Computed values

Crystal & Space group & Case & Functional & Result \\
\hline
monoclinic Mo$_3$Al$_8$ intermetallic & C2/m & - & DFT-PBEsol & electronic DOS in a window of about ±0.4 eV centered on the Fermi energy 0.203 states/eV per atom \\
NaAcPb2S4 & I4/mmm & Hg substituting for Na, 1 in 4 & DFT (r2SCAN) & a-axis lattice constant 5.981 angstrom; c lattice constant 12.08 angstrom; average distance from the dopant site to its 6 nearest neighbors 3.085 angstrom; relative change in volume per atom 0.635 % \\
monoclinic potassium manganese fluoride KMnF$_4$ & P2$_1$/c & (010) surface, 7.7 Å thick layer & hybrid DFT (HSE06) & surface formation energy 0.27 J/m² \\
hexagonal zinc telluride ZnTe & P6$_3$mc & (10$\bar{1}$0) surface, 3.7 Å thick layer & DFT (r2SCAN) & mean nearest-neighbour (NN) spacing 2.569 angstrom; z$_{max}$ − z$_{min}$ of the slab's atomic positions 2.492 angstrom; min. internuclear distance 2.567 angstrom \\